Relaxed structures from a DFT study of interstitial O near the interface of amorphous ZrO2 on amorphous Al2O3

They can include metastable forms and reference structures, such as a clean host or a free molecule. Learned potentials proposed many of the starting structures, and made any amorphous part.

A periodic cell (Al52O159Zr40, charge +1, net moment 1 μB), relaxed in r2SCAN:
251
Lattice="11 0 0 0 11 0 0 0 23.5601" pbc="T T T"
O 0.694 4.496 0.138
Al 3.271 7.123 0.086
Zr 0.009 6.547 0.159
Zr 4.614 2.232 0.416
Zr 1.106 9.451 0.37
O 9.596 3.084 0.52
O 7.049 7.23 0.518
O 2.308 0.135 0.571
O 3.715 5.399 0.556
Zr 8.119 1.772 0.823
O 10.078 8.278 1.04
Zr 8.015 8.894 1.062
Zr 4.469 9.968 1.051
O 1.643 7.54 1.289
O 4.36 7.764 1.423
O 8.58 10.915 1.427
O 0.84 1.928 1.65
O 7.433 4.971 1.585
O 6.299 9.801 1.768
Zr 5.352 5.781 1.863
O 4.332 1.054 1.991
O 4.996 3.656 1.994
Zr 10.998 3.786 2.148
O 10.208 5.852 2.11
O 0.754 9.807 2.384
O 6.954 1.6 2.597
Zr 2.082 0.59 2.748
O 3.329 9.855 2.74
Zr 10.642 8.055 3.038
O 1.623 4.307 3.052
O 8.496 8.921 3.111
Zr 2.971 7.917 3.269
Zr 8.302 5.343 3.374
O 3.941 6.136 3.374
O 6.649 6.698 3.37
Zr 7.431 10.764 3.45
Zr 5.184 2.376 3.575
O 9.495 3.602 3.569
O 1.241 7.059 3.933
O 3.293 1.603 4.102
O 9.081 0.757 4.154
O 6.947 3.927 4.201
O 0.973 0.776 4.439
O 9.399 6.957 4.39
O 6.028 9.557 4.441
Zr 2.663 4.975 4.581
O 4.409 3.9 4.696
Zr 7.458 7.939 4.861
O 10.891 8.98 4.947
Zr 8.353 2.509 5.006
O 6.486 1.454 5.166
O 3.427 8.342 5.216
Zr 10.403 10.86 5.473
O 8.434 9.722 5.603
O 1.793 3.418 5.656
O 7.538 5.985 5.697
Zr 2.346 1.44 5.948
Zr 5.852 4.741 5.962
Zr 10.924 7.16 6.031
Zr 4.786 9.482 6.122
O 1.626 5.923 6.154
O 4.154 0.449 6.293
O 10.021 1.958 6.259
O 10.221 5.19 6.305
O 4.197 5.908 6.438
O 7.707 3.482 6.705
O 6.51 8.324 6.652
O 1.307 10.895 6.734
O 4.868 3.302 7.198
Zr 0.772 4.177 7.247
Zr 5.785 1.471 7.419
O 1.128 8.119 7.408
Zr 8.505 5.286 7.523
O 9.931 10.461 7.539
Zr 2.932 6.941 7.578
O 9.387 7.365 7.63
Zr 7.831 9.701 7.558
O 7.799 0.82 7.661
O 1.582 2.352 7.924
O 5.842 10.384 7.89
O 6.442 5.356 7.968
O 3.774 8.773 7.977
Zr 9.57 1.624 8.234
O 10.024 3.746 8.423
Zr 0.741 9.894 8.373
O 1.552 5.573 8.571
O 4.045 1.072 8.897
Zr 5.115 4.305 9.026
O 6.214 2.512 9.194
O 0 0.74 9.512
O 4.04 6.182 9.472
O 8.415 9.29 9.495
Zr 4.39 10.102 9.493
O 8.636 5.626 9.555
Zr 2.297 1.849 9.775
O 3.23 3.708 9.755
O 2.225 10.471 9.761
Zr 9.506 7.487 9.915
O 0.109 8.76 10.002
O 8.921 2.173 10.114
O 5.805 8.502 10.183
Zr 2.131 5.372 10.516
O 5.938 0.009 10.604
O 0.852 3.733 10.636
Zr 9.587 4.043 10.579
O 2.261 7.468 10.656
Zr 5.669 1.934 11.073
O 5.601 4.087 11.057
O 10.662 6.076 11.119
Zr 4.458 7.368 11.167
Zr 7.311 9.619 11.194
Zr 10.191 0.869 11.447
Zr 1.663 9.263 11.432
O 3.773 9.301 11.43
O 3.753 1.645 11.459
O 8.478 7.842 11.626
O 1.331 1.447 11.739
O 8.256 0.326 11.951
O 8.246 4.453 12.103
O 10.189 2.738 12.249
O 6.151 6.582 12.246
Al 6.529 4.852 12.277
O 3.314 5.815 12.252
O 10.983 10.153 12.297
Al 0.894 3.182 12.359
Al 2.783 1.261 12.918
O 6.498 2.098 12.923
Al 10.488 6.062 12.873
Al 7.52 7.365 13.142
O 1.514 7.685 13.139
O 0.648 4.79 13.221
O 6.958 9.116 13.179
O 0.213 7.636 13.435
O 2.153 10.49 13.393
Al 8.131 1.331 13.519
O 2.226 2.925 13.543
O 8.935 6.23 13.729
O 4.27 0.661 13.839
O 9.833 0.754 13.874
Al 3.016 6.442 13.887
O 6.578 4.574 14.036
O 3.701 8.152 14.073
Al 0.334 10.693 14.07
Al 8.329 4.517 14.225
Al 5.652 1.546 14.406
Al 3.63 10.018 14.419
O 8.644 2.808 14.475
O 7.051 0.477 14.731
O 4.478 5.865 14.762
Al 1.52 4.06 14.861
O 6.796 7.332 14.937
Al 6.88 9.716 14.852
O 0.872 1.199 15.081
Al 10.227 2.112 15.112
O 2.01 5.794 15.239
Al 4.987 7.571 15.246
Al 5.444 4.576 15.371
O 10.842 9.649 15.413
O 10.825 3.824 15.499
O 5.212 9.507 15.459
O 5.242 2.797 15.599
O 8.243 9.183 15.841
O 3.065 10.753 15.949
O 8.399 5.166 16.006
Al 8.197 7.322 16.122
Al 2.2 1.301 16.236
O 2.393 3.164 16.176
O 9.969 7.059 16.373
O 9.649 1.219 16.529
Al 10.219 5.164 16.626
Al 9.329 10.421 16.567
Al 0.05 8.438 16.689
O 4.332 7.395 16.879
Al 2.244 6.22 17
O 5.858 4.875 17.108
Al 4.343 10.278 17.195
O 1.622 7.893 17.33
Al 5.499 2.381 17.373
O 5.28 0.714 17.47
O 0.701 5.48 17.533
O 7.24 2.827 17.578
Al 7.638 4.634 17.557
O 7.353 7.15 17.7
Al 8.518 1.649 17.782
O 10.34 9.666 17.826
O 8.028 10.969 17.83
O 2.47 1.514 17.943
Al 2.522 3.355 17.973
Al 5.613 7.623 18.047
O 9.562 4.35 18.125
O 3.183 5.158 18.072
O 5.545 9.344 18.23
O 2.966 10.048 18.395
O 4.381 3.142 18.606
Al 4.883 4.961 18.662
Al 2.132 8.629 18.874
Al 6.901 10.22 18.92
O 1.141 3.523 19.135
Al 0.134 5.032 19.227
O 7.605 5.102 19.289
O 9.132 2.045 19.356
O 5.296 6.566 19.387
Al 10.678 10.35 19.433
Al 2.662 0.479 19.457
Al 8.006 6.936 19.482
O 0.833 0.61 19.742
O 9.739 6.826 19.655
O 7.659 8.816 19.718
Al 8.8 3.822 19.807
O 0.68 8.963 19.839
O 1.125 6.222 20.159
O 3.046 7.898 20.163
O 6.684 0.409 20.289
Al 0.96 2.284 20.389
O 2.714 1.977 20.483
O 5.321 4.411 20.463
Al 3.943 3.19 20.594
Al 0.006 7.531 20.601
O 9.429 10.759 20.58
Al 8.246 1.26 20.736
O 10.244 4.236 20.75
O 3.725 10.614 20.765
Al 2.683 6.295 21.012
O 7.819 3.026 21.08
Al 5.692 6.062 21.196
O 7.254 6.928 21.205
O 2.958 4.511 21.35
Al 7.223 8.669 21.422
Al 3.942 8.861 21.389
Al 5.252 0.264 21.451
O 5.037 2.202 21.605
O 5.64 9.345 21.706
Al 6.349 3.443 21.854
O 4.301 6.938 21.953
O 0.406 2.391 22.095
O 0.043 8.057 22.301
Al 9.502 10.599 22.331
O 8.44 0.984 22.504
Al 10.314 3.838 22.554
O 6.333 5.048 22.616
O 8.376 9.268 22.607
O 1.925 6.342 22.663
O 9.381 5.492 22.943
O 3.083 8.91 23.045
Al 2.461 4.534 23.119
O 0.039 10.943 23.074
O 5.083 0.331 23.231
O 2.731 2.761 23.434
Al 1.243 1.514 23.478
O 6.561 2.68 23.512
Al 7.713 5.698 23.508

A periodic cell (Al52O159Zr40, charge +1, net moment 1 μB), relaxed in r2SCAN:
251
Lattice="11 0 0 0 11 0 0 0 23.5601" pbc="T T T"
O 0.689 4.484 0.141
Al 3.264 7.112 0.098
Zr 0.004 6.536 0.163
Zr 4.614 2.216 0.422
Zr 1.102 9.441 0.371
O 9.591 3.073 0.521
O 7.041 7.226 0.506
O 2.306 0.125 0.572
O 3.71 5.391 0.568
Zr 8.117 1.758 0.824
O 10.074 8.27 1.04
Zr 8.009 8.885 1.065
Zr 4.466 9.956 1.06
O 1.638 7.533 1.295
O 4.355 7.756 1.432
O 8.577 10.905 1.428
O 7.428 4.974 1.583
O 0.834 1.92 1.65
O 6.296 9.792 1.772
Zr 5.349 5.773 1.869
O 4.329 1.041 1.997
O 4.993 3.647 1.998
O 10.203 5.845 2.111
Zr 10.992 3.777 2.15
O 0.747 9.805 2.382
O 6.948 1.594 2.597
Zr 2.078 0.585 2.747
O 3.323 9.848 2.749
Zr 10.637 8.058 3.038
O 1.619 4.304 3.05
O 8.494 8.917 3.111
Zr 2.971 7.913 3.283
Zr 8.302 5.346 3.372
O 3.941 6.132 3.384
O 6.648 6.701 3.37
Zr 7.432 10.759 3.455
Zr 5.181 2.372 3.582
O 9.49 3.604 3.57
O 1.235 7.063 3.941
O 9.078 0.771 4.142
O 3.284 1.609 4.099
O 6.942 3.933 4.203
O 0.965 0.784 4.431
O 9.396 6.958 4.39
O 6.017 9.557 4.437
Zr 2.659 4.967 4.581
O 4.406 3.897 4.708
Zr 7.454 7.939 4.861
O 10.879 8.987 4.945
Zr 8.345 2.515 5.006
O 6.48 1.462 5.171
O 3.423 8.337 5.232
Zr 10.393 10.871 5.464
O 8.415 9.747 5.585
O 1.782 3.423 5.659
O 7.537 5.991 5.7
Zr 2.336 1.448 5.945
Zr 5.853 4.746 5.972
Zr 10.929 7.164 6.026
Zr 4.784 9.496 6.121
O 1.635 5.928 6.155
O 4.143 0.462 6.295
O 10.009 1.964 6.255
O 10.228 5.195 6.303
O 4.207 5.916 6.457
O 7.711 3.492 6.71
O 6.509 8.336 6.651
O 1.293 10.905 6.722
O 4.867 3.325 7.214
Zr 0.777 4.194 7.258
Zr 5.771 1.492 7.439
O 1.129 8.136 7.397
Zr 8.511 5.296 7.527
Zr 7.822 9.724 7.55
O 9.913 10.474 7.525
Zr 2.936 6.961 7.572
O 9.395 7.366 7.626
O 7.784 0.84 7.675
O 1.576 2.36 7.926
O 5.834 10.395 7.883
O 6.45 5.372 7.976
O 3.776 8.786 7.976
Zr 9.554 1.653 8.233
O 10.032 3.769 8.428
Zr 0.72 9.911 8.361
O 1.545 5.611 8.577
O 4.051 1.095 8.898
Zr 5.118 4.34 9.045
O 6.211 2.543 9.206
O 10.965 0.747 9.502
O 4.026 6.21 9.519
O 8.4 9.289 9.48
Zr 4.383 10.119 9.49
O 8.637 5.64 9.562
O 2.213 10.496 9.729
Zr 2.298 1.877 9.778
O 3.231 3.73 9.752
Zr 9.511 7.497 9.906
O 0.108 8.77 9.99
O 8.908 2.214 10.111
O 5.774 8.517 10.21
Zr 2.118 5.397 10.519
O 5.944 0.028 10.579
O 0.872 3.725 10.637
Zr 9.6 4.079 10.6
O 2.265 7.508 10.735
Zr 5.67 1.946 11.08
O 5.589 4.102 11.079
O 10.692 6.055 11.112
Zr 4.425 7.41 11.226
Zr 7.302 9.63 11.183
Zr 10.156 0.902 11.43
Zr 1.659 9.316 11.417
O 3.764 9.368 11.437
O 3.754 1.645 11.465
O 8.483 7.854 11.606
O 1.328 1.437 11.729
O 8.228 0.355 11.943
O 8.247 4.483 12.12
O 10.187 2.748 12.247
Al 6.526 4.874 12.286
O 3.225 5.829 12.296
O 6.148 6.603 12.255
O 10.941 10.204 12.279
Al 0.897 3.177 12.362
O 0.484 7.918 12.802
Al 2.773 1.247 12.915
O 6.468 2.1 12.943
Al 10.618 6.171 12.894
Al 7.551 7.375 13.131
O 0.622 4.749 13.242
O 6.976 9.124 13.167
O 2.119 10.453 13.38
Al 8.107 1.341 13.53
O 2.222 2.895 13.55
O 9.03 6.29 13.717
O 1 7.179 13.825
O 4.231 0.644 13.862
O 9.804 0.754 13.884
O 6.622 4.607 14.039
Al 2.995 6.405 13.951
O 3.634 8.124 14.043
Al 0.303 10.696 14.063
Al 8.382 4.542 14.174
Al 5.622 1.528 14.421
Al 3.594 9.986 14.412
O 8.648 2.824 14.464
O 7.033 0.47 14.733
O 4.514 5.872 14.733
Al 6.878 9.706 14.845
Al 1.531 3.987 14.892
O 6.815 7.337 14.919
O 0.859 1.176 15.084
Al 10.211 2.104 15.117
Al 4.99 7.572 15.214
O 2.091 5.661 15.319
Al 5.478 4.588 15.36
O 5.195 9.479 15.41
O 10.828 9.615 15.378
O 10.834 3.794 15.529
O 5.242 2.82 15.575
O 8.238 9.176 15.842
O 8.415 5.175 15.989
O 3.017 10.678 15.953
Al 8.212 7.307 16.113
O 2.398 3.088 16.2
Al 2.182 1.241 16.255
O 9.985 7.052 16.38
O 9.636 1.203 16.527
Al 10.221 5.149 16.631
Al 9.327 10.406 16.561
Al 0.069 8.43 16.671
O 4.354 7.39 16.859
Al 2.236 6.172 17.043
O 5.865 4.87 17.104
Al 4.33 10.246 17.182
O 5.245 0.708 17.348
Al 5.491 2.372 17.341
O 1.633 7.862 17.327
Al 7.647 4.617 17.541
O 7.233 2.809 17.562
O 0.688 5.461 17.561
O 7.366 7.138 17.694
Al 8.506 1.629 17.781
O 10.364 9.666 17.808
O 8.028 10.946 17.838
O 2.458 1.461 17.964
Al 2.528 3.302 17.991
Al 5.627 7.61 18.032
O 9.546 4.325 18.118
O 3.184 5.126 18.111
O 5.562 9.34 18.21
O 2.979 10.015 18.412
O 4.391 3.11 18.6
Al 4.896 4.941 18.665
Al 2.13 8.6 18.875
Al 6.923 10.181 18.934
O 1.133 3.491 19.14
Al 0.125 5.004 19.243
O 7.593 5.078 19.28
O 9.122 2.025 19.354
O 5.308 6.557 19.381
Al 10.677 10.327 19.431
Al 2.66 0.443 19.477
Al 8.002 6.905 19.482
O 9.734 6.791 19.663
O 7.664 8.781 19.73
O 0.834 0.576 19.773
Al 8.787 3.801 19.802
O 0.67 8.931 19.83
O 1.118 6.192 20.176
O 3.039 7.873 20.171
O 6.677 0.387 20.282
Al 0.96 2.257 20.398
O 2.716 1.957 20.486
O 5.312 4.397 20.461
Al 3.941 3.173 20.601
Al 0 7.505 20.604
O 9.421 10.736 20.574
Al 8.238 1.242 20.733
O 10.229 4.213 20.75
O 3.723 10.591 20.779
Al 2.678 6.273 21.021
O 7.805 3.005 21.075
Al 5.686 6.045 21.196
O 7.256 6.897 21.214
O 2.957 4.492 21.364
Al 7.223 8.636 21.435
Al 3.941 8.835 21.396
Al 5.252 0.241 21.456
O 5.035 2.184 21.609
O 5.642 9.322 21.706
Al 6.345 3.425 21.859
O 4.299 6.922 21.957
O 0.407 2.38 22.101
O 0.039 8.043 22.301
Al 9.501 10.584 22.326
O 8.438 0.969 22.5
Al 10.309 3.825 22.556
O 6.322 5.03 22.618
O 8.376 9.253 22.61
O 1.923 6.329 22.672
O 9.377 5.481 22.944
Al 2.459 4.521 23.131
O 3.081 8.896 23.051
O 0.036 10.93 23.072
O 5.085 0.313 23.236
O 2.731 2.748 23.444
Al 1.242 1.504 23.482
O 6.56 2.666 23.515
Al 7.704 5.692 23.5

A periodic cell (Al52O159Zr40, charge +1, net moment 1 μB), relaxed in r2SCAN:
251
Lattice="11 0 0 0 11 0 0 0 23.5601" pbc="T T T"
O 0.692 4.499 0.139
Al 3.269 7.127 0.092
Zr 0.011 6.547 0.159
Zr 4.619 2.243 0.418
Zr 1.1 9.455 0.376
O 9.599 3.081 0.512
O 7.07 7.241 0.508
O 2.303 0.139 0.583
O 3.713 5.401 0.562
Zr 8.122 1.772 0.817
Zr 4.469 9.976 1.05
O 10.083 8.276 1.053
Zr 8.027 8.899 1.069
O 1.65 7.543 1.277
O 4.363 7.764 1.426
O 8.585 10.922 1.441
O 7.431 4.972 1.586
O 0.837 1.925 1.67
O 6.301 9.803 1.768
Zr 5.341 5.776 1.871
O 4.336 1.063 1.994
O 4.997 3.658 2
O 10.201 5.848 2.115
Zr 10.989 3.788 2.15
O 0.757 9.797 2.396
O 6.963 1.609 2.603
O 3.333 9.86 2.734
Zr 2.078 0.581 2.768
O 1.612 4.305 3.057
Zr 10.644 8.04 3.051
O 8.488 8.926 3.126
Zr 2.968 7.916 3.255
Zr 8.284 5.328 3.38
O 3.934 6.13 3.38
O 6.643 6.687 3.376
Zr 7.418 10.769 3.443
Zr 5.179 2.377 3.584
O 9.481 3.58 3.571
O 1.249 7.041 3.901
O 3.301 1.577 4.124
O 9.058 0.716 4.241
O 6.937 3.918 4.221
O 9.375 6.944 4.398
O 0.984 0.731 4.485
O 6.049 9.564 4.47
Zr 2.636 4.992 4.592
O 4.389 3.902 4.692
Zr 7.439 7.934 4.878
Zr 8.347 2.501 5.034
O 10.905 8.955 4.955
O 6.474 1.444 5.169
O 3.426 8.355 5.189
Zr 10.417 10.813 5.525
O 1.794 3.389 5.635
O 7.482 5.982 5.734
O 8.485 9.625 5.675
Zr 2.355 1.418 5.975
Zr 5.797 4.742 5.977
O 1.532 5.909 6.14
Zr 10.837 7.135 6.059
Zr 4.769 9.45 6.152
O 4.167 0.424 6.312
O 10.052 1.999 6.294
O 10.123 5.16 6.292
O 4.108 5.88 6.457
O 7.649 3.455 6.726
O 6.484 8.316 6.677
O 1.345 10.851 6.797
O 4.828 3.243 7.192
Zr 0.683 4.102 7.178
Zr 5.782 1.427 7.412
O 1.05 8.099 7.419
O 7.812 0.8 7.641
Zr 8.44 5.24 7.554
Zr 2.82 6.922 7.619
Zr 7.827 9.678 7.591
O 9.965 10.453 7.583
O 9.332 7.323 7.67
O 1.56 2.328 7.925
O 6.367 5.32 7.998
O 3.729 8.755 7.968
O 5.836 10.371 7.954
Zr 9.584 1.599 8.257
O 9.97 3.742 8.441
Zr 0.799 9.876 8.446
O 1.496 5.44 8.511
O 4.006 1.011 8.932
Zr 5.04 4.222 9.014
O 6.175 2.459 9.223
O 3.982 6.144 9.442
O 0.041 0.727 9.536
O 8.463 9.332 9.518
Zr 4.332 10.027 9.537
O 8.559 5.597 9.594
Zr 2.244 1.766 9.79
O 3.175 3.68 9.778
Zr 9.447 7.434 9.914
O 2.218 10.433 9.869
O 8.958 2.149 10.132
O 1.99 7.508 10.068
O 5.875 8.501 10.135
O 0.099 8.665 10.079
Zr 2.046 5.337 10.452
O 0.812 3.703 10.638
Zr 9.595 4.056 10.619
O 5.784 10.937 10.781
Zr 5.606 1.904 11.094
O 5.545 4.117 11.065
O 10.66 6.056 11.093
Zr 4.703 7.18 11.076
Zr 7.331 9.666 11.205
O 3.674 8.916 11.354
Zr 10.188 0.889 11.47
O 3.695 1.655 11.471
O 8.476 7.885 11.606
Zr 1.558 8.984 11.628
O 1.283 1.453 11.784
O 8.202 0.395 11.946
O 8.252 4.411 12.134
O 3.186 6.077 12.092
O 6.268 6.523 12.213
O 10.183 2.762 12.28
Al 6.549 4.761 12.307
O 10.942 10.118 12.285
Al 0.891 3.198 12.38
Al 2.74 1.248 12.928
O 6.447 2.188 12.927
Al 10.775 6.297 12.889
O 1.123 7.489 13.016
Al 7.593 7.365 13.135
O 0.72 4.817 13.208
O 6.965 9.108 13.164
O 2.129 10.463 13.361
Al 8.107 1.407 13.515
O 2.248 2.926 13.539
O 9.082 6.313 13.626
O 4.229 0.666 13.849
O 9.821 0.774 13.829
Al 2.756 6.614 13.786
Al 0.316 10.695 14.041
O 6.661 4.653 14.072
O 3.529 8.215 14.145
Al 8.437 4.594 14.153
Al 5.6 1.584 14.405
Al 3.574 10.026 14.442
O 8.665 2.862 14.475
O 4.418 5.906 14.566
O 7.015 0.522 14.686
Al 1.588 4.064 14.847
Al 6.836 9.763 14.815
O 6.753 7.314 14.895
O 0.875 1.183 15.057
Al 10.237 2.111 15.083
Al 4.902 7.568 15.172
Al 5.412 4.673 15.297
O 2.043 5.784 15.251
O 10.79 9.647 15.349
O 5.18 9.507 15.419
O 5.2 2.888 15.529
O 10.891 3.779 15.471
O 10.733 6.808 15.689
O 8.187 9.209 15.803
O 8.508 5.302 15.972
O 3.005 10.738 15.964
Al 8.064 7.368 16.125
Al 2.179 1.305 16.247
O 2.408 3.151 16.181
O 9.618 1.208 16.474
Al 9.335 10.405 16.535
Al 10.336 5.103 16.578
Al 0.173 8.508 16.634
O 9.786 7.329 16.764
O 4.325 7.36 16.836
O 5.885 4.909 17.044
Al 2.267 6.237 17.002
Al 4.33 10.315 17.175
O 5.262 0.768 17.285
Al 5.495 2.437 17.284
O 1.676 7.917 17.363
O 7.25 2.84 17.478
Al 7.688 4.636 17.473
O 0.732 5.484 17.586
Al 8.494 1.635 17.733
O 7.292 7.206 17.708
O 10.454 9.778 17.776
O 8.031 10.945 17.816
O 2.468 1.52 17.955
Al 2.543 3.364 17.975
Al 5.561 7.651 18.034
O 9.582 4.32 18.068
O 3.211 5.157 18.061
O 5.535 9.383 18.211
O 2.985 10.07 18.416
O 4.42 3.149 18.579
Al 4.925 4.971 18.629
Al 2.134 8.659 18.904
Al 6.925 10.198 18.926
O 1.169 3.53 19.152
Al 0.15 5.031 19.243
O 7.612 5.1 19.211
O 9.089 2.042 19.311
O 5.279 6.582 19.378
Al 10.698 10.386 19.42
Al 2.674 0.496 19.475
Al 7.988 6.931 19.468
O 9.717 6.818 19.684
O 7.668 8.813 19.733
O 0.856 0.626 19.787
Al 8.801 3.818 19.759
O 0.662 8.974 19.843
O 1.117 6.231 20.185
O 3.042 7.916 20.185
O 6.678 0.414 20.266
Al 0.994 2.303 20.411
O 5.348 4.421 20.448
O 2.748 1.997 20.485
Al 3.974 3.21 20.585
Al 10.991 7.54 20.604
O 9.432 10.778 20.562
Al 8.24 1.269 20.716
O 10.24 4.22 20.728
O 3.732 10.624 20.783
Al 2.683 6.306 21.018
O 7.832 3.042 21.067
Al 5.678 6.066 21.197
O 7.243 6.914 21.192
O 2.981 4.523 21.355
Al 7.229 8.653 21.436
Al 3.948 8.872 21.406
Al 5.263 0.274 21.453
O 5.057 2.214 21.605
O 5.651 9.349 21.713
Al 6.368 3.452 21.855
O 4.301 6.948 21.962
O 0.419 2.402 22.106
O 0.044 8.062 22.309
Al 9.504 10.608 22.313
O 8.427 0.984 22.491
Al 10.309 3.841 22.545
O 6.325 5.054 22.623
O 8.388 9.27 22.607
O 1.927 6.342 22.668
O 9.381 5.489 22.937
Al 2.462 4.537 23.121
O 3.087 8.92 23.055
O 0.032 10.95 23.08
O 5.089 0.342 23.234
O 2.733 2.765 23.443
Al 1.243 1.52 23.495
O 6.57 2.691 23.515
Al 7.712 5.699 23.509
